{"compound": "trigonal bismuth phosphate (10-10) on top of trigonal hafnium disulfide (0001)", "method": "r²SCAN+rVV10", "minimum interfacial distance [angstrom]": 2.94}
{"compound": "CsKGeBr4", "space_group": "I4mm", "method": "r²SCAN+rVV10 shifted to the HSE06 gap", "direct absorption edge (α = 10 μm⁻¹) [eV]": 2.03}
{"compound": "La4NiGa", "space_group": "P21/m", "method": "r²SCAN", "nickel electric field gradient (V_zz) [×10²¹ V/m²]": 6.28, "asymmetry parameter of the electric field gradient at Ni": 0.06, "magnitude of the Ni quadrupole coupling constant [MHz]": 24.6, "highest zero-field quadrupole resonance frequency of the Ni nuclei [MHz]": 12.3, "gallium electric field gradient (V_zz) [×10²¹ V/m²]": -4.07, "asymmetry parameter of the electric field gradient at Ga": 0.51}
{"compound": "amorphous LaAlO3", "system": "interstitial Au, mean over sites", "method": "HSE", "remark": "this method missed its lab check; a learned potential made the glass; only 2 of 6 sites gave a value", "E_vert(+1→0) referenced to the valence band maximum [eV]": 5.18, "E_c − E_vert(+1→0) [eV]": 0.15}
{"compound": "MnCa5O6", "space_group": "C2/m, monoclinic", "method": "r²SCAN with spin–orbit coupling", "MAE per unit volume [MJ/m³]": 0.00, "magnetic anisotropy energy (MAE) [meV per magnetic atom]": 0.00}
{"compound": "Au2Ag6Pd", "space_group": "C2/m, monoclinic", "method": "r²SCAN", "asymmetry parameter of the electric field gradient at Pd": 0.02, "gold electric field gradient (V_zz) [×10²¹ V/m²]": 3.08, "asymmetry parameter of the electric field gradient at Au": 0.29}
{"compound": "nickel(111)/rutile-type titanium dioxide (110) stack", "method": "r²SCAN+rVV10", "remark": "this method failed a lab check: a work of adhesion's change between two substrates", "work of separation [J/m^2]": 1.11, "W_ad (capped at 2γ_metal) [J/m^2]": 1.11, "equilibrium wetting angle θ_eq [deg]": 123, "measured": "Ni on TiO2: work of adhesion = 1.76 J/m² (liquid metal, sessile drop)"}
{"compound": "α-quartz BeF2", "space_group": "P3121", "system": "at 300 K", "method": "r²SCAN", "cutoff frequency for 50% of the phonon heat transport in 100 nm grains [cm⁻¹]": 98}
{"compound": "SiICl2", "space_group": "C2/m, monoclinic", "method": "r²SCAN+rVV10 shifted to the HSE06 gap", "direct absorption edge (α = 10 μm⁻¹) [eV]": 5.55}
{"compound": "BaNi(SO4)2", "space_group": "C2/m", "system": "at 300 K", "method": "r²SCAN+U", "phonon frequency below which 50% of the heat is carried [cm⁻¹]": 66, "phonon frequency below which 90% of the heat is carried [cm⁻¹]": 223}
{"compound": "AgPt4Pd5", "space_group": "P4/mmm, tetragonal", "method": "r²SCAN", "elastic stiffness C66 [GPa]": 29.3}
{"compound": "Nb2Y5O12", "space_group": "C2/m, monoclinic", "method": "r²SCAN shifted to the HSE06 gap", "n(589 nm)": 1.44}
{"compound": "monoclinic ZrO2", "system": "Zr-site Ga paired with Zr-site Ti", "method": "HSE", "remark": "a level of Ga_Zr–Ti_Zr may be missing", "charge-state transition level (2−/3−) under the CBM [eV]": 0.09}
{"compound": "P21/m Ta2Se3(10-1) on R3m GeTe(11-20)", "method": "r²SCAN+rVV10 with HSE06 band edges", "remark": "this method failed a lab check: a barrier's change between two metals on one substrate", "Schottky barrier height for holes [eV]": 0.13}
{"compound": "NiTaBaS3", "space_group": "P21/m, monoclinic", "method": "r²SCAN", "tantalum electric field gradient (V_zz) [×10²¹ V/m²]": 11.6, "asymmetry parameter of the electric field gradient at Ta": 0.78, "magnitude of the Ta quadrupole coupling constant [MHz]": 891, "highest zero-field quadrupole resonance frequency of the Ta nuclei [MHz]": 178}
{"compound": "Pt2SrB", "space_group": "P6222, hexagonal", "method": "r²SCAN", "platinum electric field gradient (V_zz) [×10²¹ V/m²]": 25.8, "asymmetry parameter of the electric field gradient at Pt": 0.96}
{"compound": "NiSrO3", "space_group": "Pm-3m, cubic", "method": "r²SCAN", "mean spins by Hirshfeld partitioning (Ni) [μB]": 0.81}
{"compound": "C17H16N4", "space_group": "Pc", "method": "r²SCAN+rVV10 shifted to the HSE06 gap", "n(589 nm)": 3.08}
{"compound": "In2MnSeS3", "space_group": "P1, triclinic", "method": "r²SCAN+rVV10", "Mn rms displacement from equilibrium along a, ⟨u_a²⟩^(1/2), at 298 K [angstrom]": 0.123, "root-mean-square displacement of manganese atoms along b at 298 K [angstrom]": 0.120, "root-mean-square displacement of manganese along the c axis at 298 K [angstrom]": 0.124, "In rms displacement from equilibrium along a, ⟨u_a²⟩^(1/2), at 298 K [angstrom]": 0.122, "root-mean-square displacement of indium atoms along b at 298 K [angstrom]": 0.122, "root-mean-square displacement of indium along the c axis at 298 K [angstrom]": 0.116}
{"compound": "SrYO(BO3)", "space_group": "Pnma", "system": "electrons", "method": "HSE06 with spin–orbit coupling", "maximum PF/τ at 600 K with a Seebeck coefficient of at least 100 μV/K in magnitude [×10¹⁰ W/(m K² s)]": 8.9, "maximum PF/τ at 900 K with a Seebeck coefficient of at least 100 μV/K in magnitude [×10¹⁰ W/(m K² s)]": 18}
{"compound": "Ir2CaBaSi2", "space_group": "P4mm, tetragonal", "method": "r²SCAN+rVV10", "magnitude of the Ca quadrupole coupling constant [MHz]": 0.849, "highest zero-field quadrupole resonance frequency of the Ca nuclei [MHz]": 0.182, "iridium electric field gradient (V_zz) [×10²¹ V/m²]": 10.0, "asymmetry parameter of the electric field gradient at Ir": 0.32, "magnitude of the Ir quadrupole coupling constant [MHz]": 197, "highest zero-field quadrupole resonance frequency of the Ir nuclei [MHz]": 100}
{"compound": "AlBa3Sb3", "space_group": "Cmce, orthorhombic", "system": "electrons", "method": "HSE06 with spin–orbit coupling", "Seebeck coefficient α for a doping density of 1e+21/cm³ at 300 K [uV/K]": -36}
{"compound": "Ir2CaBa7O12", "space_group": "R32, rhombohedral", "method": "r²SCAN", "magnitude of the Ir spin magnetic moment with spin-orbit coupling [μB]": 0.12, "net spin moment with SOC [μB per formula unit]": 0.47}
{"compound": "Ga2MnHf2", "space_group": "C2/m, monoclinic", "method": "r²SCAN with spin–orbit coupling", "m_orb(Mn) for M ∥ [302] [μB]": -0.014, "Mn orbital moment for magnetization along the b axis [μB]": -0.015}
{"compound": "AuYSi2", "space_group": "Cmcm, orthorhombic", "system": "197Au Mössbauer spectrum", "method": "r²SCAN", "quadrupole splitting ΔE_Q of Au [mm/s]": -1.00, "gold electric field gradient (V_zz) [×10²¹ V/m²]": -8.79, "asymmetry parameter of the electric field gradient at Au": 0.67}
{"compound": "amorphous O-Ta (28.6 at.% Ta, balance O)", "system": "Ta-site Ni, site average", "method": "HSE", "remark": "this method failed its lab check; a learned potential made the glass; the carrier often lies away from the defect; often metastable", "charge-state transition level (3−/4−) referenced to the VBM [eV]": 4.86, "charge-state transition level (3−/4−) under the CBM [eV]": 0.03}
{"compound": "BaGaSnH", "space_group": "P3m1", "system": "Ba vacancy", "method": "HSE", "charge-state transition level (0/2−) referenced to the VBM [eV]": 0.13, "charge-state transition level (0/2−) under the CBM [eV]": 0.69}
{"compound": "monoclinic Bi2In4S9(001)/cubic gallium antimonide (110) heterojunction", "method": "r²SCAN+rVV10 with HSE06 band edges", "remark": "this method missed its lab check", "conduction band offset of Bi2In4S9 with respect to GaSb [eV]": -0.40}
{"compound": "AuLa", "space_group": "Cmcm, orthorhombic", "method": "r²SCAN", "magnitude of the Au quadrupole coupling constant [MHz]": 242, "highest zero-field quadrupole resonance frequency of the Au nuclei [MHz]": 125}
{"compound": "Ga2Mn2Cr3", "space_group": "R-3m, rhombohedral", "method": "r²SCAN with spin–orbit coupling", "Mn orbital moment for magnetization along the c axis [μB]": 0.007, "μ_orb of Mn (spins ∥ a) [μB]": 0.010}
{"compound": "Cu4MnSc5", "space_group": "P4/mmm, tetragonal", "method": "r²SCAN with spin–orbit coupling", "MAE per unit volume [MJ/m³]": 0.029, "magnetic anisotropy energy (MAE) [meV per magnetic atom]": 0.032}
{"compound": "Al8CuIr2", "space_group": "Immm, orthorhombic", "method": "r²SCAN", "iridium electric field gradient (V_zz) [×10²¹ V/m²]": 5.44, "asymmetry parameter of the electric field gradient at Ir": 0.52, "magnitude of the Ir quadrupole coupling constant [MHz]": 107, "highest zero-field quadrupole resonance frequency of the Ir nuclei [MHz]": 56.1}